First-principles data

## amorphous ternary oxide containing indium and zinc in a mole ratio of 1 to 2, O atom (bonded to 4 Zn; 3.49 Å from the defect) at an O vacancy (charge 0; the missing O was bonded to 1 In and 3 Zn; nearest metals Zn at 1.7 Å, In at 2.4 Å, Zn at 2.4 Å, Zn at 2.7 Å and Zn at 3.0 Å)
r²SCAN results
remark: not checked against measurements; a learned potential made the glass; with the core hole its sign may differ
initial-state O 1s core-level binding energy shift relative to the O average in the defect-free film: 0.30 eV
initial-state ΔBE(O 1s) vs. the same atom without the defect: 0.21 eV

## amorphous indium gallium zinc oxide with an atomic ratio of In:Ga:Zn = 1:2:1, Ga atom (bonded to 4 O at 1.83 to 1.85 Å), defect-free, quenched sample 5
LAK on r²SCAN geometries results
remark: such values missed their lab check; a learned potential made the glass; the sign means little, as η is near 1
NQCC C_Q for Ga-71: 11.8 MHz

## bare α-Al2O3(0001), surface Al atom (bonded to 3 O, and to Cl of the adsorbate; 0.4 Å above the adsorbate-free surface's top heavy atom; Al-O 1.72 to 1.76 Å, Al-adsorbate Cl 2.20 Å) beside intact adsorbed SnCl4, coverage 0.73 per nm²
r²SCAN ΔSCF on r²SCAN+rVV10 geometries results
remark: its lab check passed, but had no case like this; partly dissociated, with a bond stretched by over 18%; its calibration, in a metal, may not carry over; at best metastable, as a reacted form is lower
Al 2p3/2 core-level binding energy (CLBE, from the surface's pre-adsorption vacuum level, aligned to one measured peak): 78.40 eV

## amorphous In-Ga oxide (In:Ga = 1:1), O atom (of a hydroxyl; neighbours In at 2.16 Å (which has 6 O), In at 2.19 Å (6 O), In at 2.40 Å (4 O); H at 0.970 Å; 0.97 Å from the defect) at interstitial H (charge -1; as a hydroxyl; nearest metals In at 2.5 Å, In at 2.5 Å, In at 2.6 Å, In at 2.8 Å and Ga at 3.0 Å)
r²SCAN results
remark: not checked against measurements; a learned potential made the glass; metals trap two of the electrons, and in HSE06 such forms are almost never as stable as charge +1; includes a lasting rearrangement of the glass; without the cell's charged background, about 0.2 eV higher per unit of positive charge; with the core hole its sign may differ
initial-state O 1s core-level binding energy shift relative to the O average in the defect-free film: 1.09 eV
initial-state ΔBE(O 1s) vs. the same atom without the defect: 1.45 eV

## unsupported 6-cation-layer (111) slab cleaved from ferroelectric o-HfO$_{2}$ (Pca21), polar axis c, with 1 × (OH⁻ added on the positive face and H⁺ added on the negative face), doped with 2 Y for Hf and 1 O vacancy per 45 Å² cell, dopants in the outermost cation layer at the polarization's negative face
r²SCAN+rVV10 results
remark: not checked against measurements; includes a lasting rearrangement of the host
mean Δ bond vector, doped vs undoped, cation layer 1 from the positive end of the polarization: 0.00 Å
mean Δ bond vector, doped vs undoped, cation layer 2 from the positive end of the polarization: 0.00 Å
mean Δ bond vector, doped vs undoped, cation layer 3 from the positive end of the polarization: 0.01 Å
mean Δ bond vector, doped vs undoped, cation layer 4 from the positive end of the polarization: 0.02 Å
mean Δ bond vector, doped vs undoped, cation layer 5 from the positive end of the polarization: 0.11 Å
mean Δ bond vector, doped vs undoped, cation layer 6 from the positive end of the polarization: 0.65 Å

## bare (001) surface of monoclinic HfO$_{2}$, surface Hf atom (bonded to 4 O, and to N of the adsorbate; 0.8 Å below the adsorbate-free surface's top heavy atom) beside reacted SiMe3(NHSiMe3) (split into C3H10NSi (on Hf) and C3H9Si (on O)), coverage 0.95 per nm²
HSE06 ΔSCF on r²SCAN+rVV10 geometries results
remark: its lab check passed, but had no case like this; the surface is metastable, as it has a lower form; other products may be lower; less sure for a transition metal in a compound
Hf 4f7/2 core-level shift with respect to the substrate line: -0.02 eV

## Zn4SeS3 [P-43m], Ti on Zn's site, an ordered alloy
r²SCAN results
remark: the spin is unsure
number of unpaired electrons in the +2 charge state: 0.0
number of unpaired electrons in the +1 charge state: 1
number of unpaired electrons in the 0 charge state: 2
on-site magnetic moment of Ti in the +1 charge state, integrated over the PAW sphere: 0.90 Bohr magnetons
on-site magnetic moment of Ti in the 0 charge state, integrated over the PAW sphere: 1.60 Bohr magnetons

## cubic Y$_{2}$O$_{3}$, Ge at the Y position paired with N at the O position ($\mathrm{Ge_{Y}}$–$\mathrm{N_{O}}$), charge -1, spin 1/2, on the Y site with 6 O at a mean 2.28 Å, about C1 symmetry, nucleus: O with 3 Y at 2.13 to 2.22 Å, 2.98 Å from the atom with the most spin
HSE06 results
remark: this charge is never the stable one
Fermi contact hyperfine coupling a$_{iso}$ of ¹⁷O: -34.2 MHz
anisotropic part b of the ¹⁷O hyperfine interaction (A∥ = a$_{iso}$ + 2b): -7.47 MHz
oxygen-17 quadrupole coupling constant (QCC): -1.46 MHz
EFG asymmetry parameter η: 0.79
Voronoi spin population of the atom: 0.062 electrons
s-orbital spin population in the atom's PAW sphere: 0.004 electrons

## indium-doped zinc blende ZnO, 12.5% of cation sites, with vacancy compensation on 6.25% of cation sites, stress-free, one quasi-random Zn39In6O48 cell
r²SCAN+rVV10 results
effective coordination number of zinc: 3.9
average bond distance of Zn to its bonded neighbors: 1.962 Å
effective coordination number of indium: 4.4
average bond distance of In to its bonded neighbors: 2.102 Å
effective coordination number of oxygen: 3.7
average bond distance of O to its bonded neighbors: 1.976 Å

## ZnSnO$_{3}$ (amorphous), reaction Sn-O + HF → Sn-F + H-O of one molecule with one Sn-O bond, at one 2.05 Å bond picked for a low transition state, with the attacked Sn bonded to 6 O, and the leaving O to 3 Sn at angles of 109° and 144° to the bond
PBE0-D3(BJ) on r²SCAN+rVV10 geometries results
remark: a learned potential made the glass
theoretical E$_{LUMO}$ − E$_{HOMO}$ at Γ for the starting cell without the molecule: 3.16 eV
theoretical E$_{g}$ (supercell, Γ, pre-reaction complex): 3.16 eV

## reaction Cu(cod)* → Cu(cyclo[CCH2CH2CHCHCH2CH2CH])* + H* on Al/Cu-terminated θ-CuAl2(101), cod: 1,5-cyclooctadiene
rev-vdW-DF2 results
remark: this method missed its lab check
activation energy from the adsorbed reactant: 1.12 eV

## W(110)/amorphous Al$_{2}$O$_{3}$/W(110) stack, W atom (bonded to 1 O at 2.23 Å, 8 W at 2.67 to 3.27 Å and 2 Al at 3.00 to 3.13 Å; in the electrode's outer plane) in a stack
LAK ΔSCF on r²SCAN geometries results
remark: atoms' shifts narrowly missed their lab check; one small model of the interface; the stack has a lower, rebuilt form
W 4f7/2 BE (vs. E$_{F}$, calibrated to one measured line): 31.28 eV
W 4f core-level shift relative to the mean binding energy inside the electrode: 0.10 eV